formula; space group; theory; formation energy [eV atom⁻¹]
orthorhombic Y3SbTe2; Immm; r2SCAN+rVV10; -1.54
K2TlCuCl4; Cmcm; r2SCAN+rVV10; -1.56
monoclinic C4H3Cl2NS; P2_1/c; r2SCAN+rVV10; -0.06
monoclinic InIr2O6; P2_1/m; r2SCAN meta-GGA; -1.06
Na2MgMoO4; P2/m; r2SCAN+U; -2.25
AlIrBr6; C2; r2SCAN+rVV10; -0.83
monoclinic Li2TcO3; C2/c; r2SCAN meta-GGA; -2.01
cubic Ba4PbZr3O12; Im-3m; r2SCAN meta-GGA; -3.18
monoclinic Ba3Cu4As4; C2/m; r2SCAN meta-GGA; -0.76
MgPdZn6; C2/m; r2SCAN meta-GGA; -0.16
Y9Mg4Co; P63/mmc; r2SCAN meta-GGA; -0.09
tetragonal Mn3FeN4; I-42m; r2SCAN meta-GGA; -0.41
orthorhombic BaAlBi2; Cmcm; r2SCAN+rVV10; -0.54
monoclinic NaSr3MoO6; C2/c; r2SCAN+U; -2.71
tetragonal YScPdZn; P4mm; r2SCAN meta-GGA; -0.64
monoclinic Mg5Ag5Ga2; C2/m; r2SCAN meta-GGA; -0.14
tetragonal Sc4Pd5Pt4; I4/m; r2SCAN meta-GGA; -0.97
La4PdN2; Cmcm; r2SCAN meta-GGA; -1.05
trigonal NaTlNpCl6; P-31c; r2SCAN+rVV10; -1.98
trigonal Cs3NaMn2I9; P-3m1; r2SCAN+U+rVV10; -1.23
Bi2ClF5; Immm; r2SCAN meta-GGA; -2.35
monoclinic Na2CeUTe4; P2/m; r2SCAN+rVV10; -1.36
FrRb2PdF5; P4/mbm; r2SCAN meta-GGA; -2.49
hexagonal Mg6ZnAl; P-6m2; r2SCAN meta-GGA; -0.01
Y5Co2Ge; I4/mcm; r2SCAN meta-GGA; -0.32
TiVS3; R-3; r2SCAN meta-GGA; -1.43
tetragonal Y2NiPd3Al4; P-4m2; r2SCAN meta-GGA; -0.81
Ti2Cr2AlC3; P63/mmc; r2SCAN meta-GGA; -0.57
orthorhombic TmNiGa2; Cmcm; r2SCAN meta-GGA; -0.71
monoclinic Ca3Y4S8; C2/m; r2SCAN meta-GGA; -2.39
monoclinic GeSi2O6; C2/c; r2SCAN meta-GGA; -2.58
CsTl2MgCl5; Immm; r2SCAN+rVV10; -1.81